Calculated properties

Q: What does r2SCAN+SOC give for Co2ZnSe4 [Fd-3m] (remark: The undoped crystal's own electrons and holes change the coefficient by 10 μV/K or more up to 10¹⁸ per cm³ at 300 K, up to 10²⁰ at 600 K and up to 10²⁰ at 900 K, and the second set's often at heavier doping and lower temperature too. Those values, of which some even have their sign reversed, hang on the gap, and on giving electrons and holes the same relaxation time. r2SCAN usually makes a gap too narrow. HSE06 gives these bands a gap of 0.91 eV)?
A: The carrier concentration n = p in the undoped material at 300 K is 1.4e+17 cm⁻³, the carrier concentration n = p in the undoped material at 600 K is 1.1e+19 cm⁻³ and the carrier concentration n = p in the undoped material at 900 K is 6e+19 cm⁻³.